We ran RPBE on rescaled PBEsol geometries on the A-type step on the (111) surface of Cu (No. 225) (non-reconstructed (223) vicinal slab, 1 ML step height, 10.2 Å terrace width) (remark: the same calculation in r2SCAN+rVV10 missed its lab check) and found that its formation energy per step-edge period is 235 meV and its step energy per unit length is 90.3 meV/Å.

When the step (edge ∥ [011]) on the (100) surface (Al termination) of AlRu (No. 221) (unreconstructed, one layer high, from the vicinal (5 -1 1) surface with terraces 10.5 Å wide, second lowest-energy edge termination in PBEsol at midway chemical potentials, whose least coordinated atom is Al with 4 neighbours, with 1 more Al atom per period than the crystal and its terraces would have) is calculated with RPBE on rescaled PBEsol geometries (remark: the same calculation in r2SCAN+rVV10 missed its lab check), the step energy per repeat unit at the midpoint of the pure-element chemical potential limits is 1751 meV, the step energy per unit length at chemical potentials midway between the pure-element limits is 410.0 meV/Å, the E_step per period (Ru-rich, μ_Ru = μ of pure Ru) is 2381 meV and the E_step per period (Al-rich, μ_Al = μ of pure Al) is 1122 meV.

We ran GGA-PBEsol on the A step, running along a close-packed direction and exposing a square microfacet, on N-terminated (111) terraces of TiN (No. 225) (unreconstructed single-layer step, vicinal (335) surface, terrace width 9.5 Å, second most stable edge termination in PBEsol at mid-range chemical potentials, lowest-coordinated atom Ti (CN 3), deficit of 1.3 N atoms per period relative to bulk and terraces) (remark: the same calculation in r2SCAN+rVV10 missed its lab check; the unreconstructed terrace may be unstable against steps) and found that its step energy per repeat unit at the midpoint of the pure-element chemical potential limits is -814 meV, its step energy per unit length at chemical potentials midway between the pure-element limits is -273.5 meV/Å, its E_step per period (Ti-rich, μ_Ti = μ of pure Ti) is -3406 meV and its E_step per period (N-rich, μ_N = μ of pure N) is 1777 meV.

When the A step (close-packed, with a square microfacet) on the (111) surface of NiSi2 (fluorite structure, unreconstructed, terrace ending in a whole Si-Ni-Si layer, one layer high, from the vicinal (113) surface with terraces 5.5 Å wide, third lowest-energy edge termination in PBEsol at midway chemical potentials, whose least coordinated atom is Ni with 4 neighbours, with 1 fewer Si atom per period than the crystal and its terraces would have) is calculated with GGA-PBEsol (remark: the same calculation in r2SCAN+rVV10 missed its lab check), the step energy per repeat unit at the midpoint of the pure-element chemical potential limits is 1050 meV, the step energy per unit length at chemical potentials midway between the pure-element limits is 275.5 meV/Å, the E_step per period (Ni-rich, μ_Ni = μ of pure Ni) is 712 meV and the E_step per period (Si-rich, μ_Si = μ of pure Si) is 1388 meV.

When the [-12-10]-oriented step edge on the (10-10) face of Ru (No. 194) (one-layer step derived from non-reconstructed vicinal (40-41), 16.9 Å terraces capped by a narrowly spaced plane pair, second most energetically favorable edge termination at the PBEsol level, its lowest-coordination site being Ru with 6 nearest neighbors) is calculated with LDA on rescaled PBEsol geometries (remark: the same calculation in r2SCAN+rVV10 missed its lab check), the formation energy per step-edge period is 807 meV and the step energy per unit length is 301.6 meV/Å.